* titanium disilicide [Fddd], freestanding 0.87-nm-thick (111)-oriented thin film, cell with a shortest and c longest, slab of 14 atomic planes ending in Si on both sides, each cut 0.28 Å above the next Si plane, conduction along [1-10] at 300 K, resolved by projection onto spheres around the atoms: r²SCAN (remark: partly reconstructed from the ideal cut) ballistic conductance projected onto layer 7 from the top (Si), normalised to the total 1.8 %
* Mo(110) clean surface, reaction Co(C5H5)(CO)* → Co(C5H5)* + CO* (further dissociation; following CoCp(CO)2 → Co(C5H5)(CO)* + CO*; the grafted Co is bonded to three Mo of the surface), 1.12 nm² slab cell: r2SCAN+rVV10 (remark: not checked against measurements) energy of reaction 0.24 eV, reaction energy into the product at the optimal site identified 0.17 eV
* pseudomorphic Re/Hf(0001): r2SCAN+rVV10 ε = (a∥ − a0)/a0, with a0 from the film's own hcp (0001) 15.8 %
* hydroxyl-covered monoclinic HfO2(-111) with OH densities of 2.3 nm⁻² (terminal) and 2.3 nm⁻² (bridging), surface Hf atom (bonded to 6 O, and to I of the adsorbate; 1.8 Å below the adsorbate-free surface's top heavy atom) beside the adsorbed product of the step O-H* + O-HfI3* → (O)2HfI2* + HI (earlier: HfI4 binds at O-H and loses I as HI), adsorbed at an areal density of 0.76/nm²: PBEsol ΔSCF on r2SCAN+rVV10 geometries (remark: its lab check passed, but had no case like this; the product may have lower forms; less sure for a transition metal in a compound) Hf 4f7/2 binding energy shift relative to the substrate peak 0.03 eV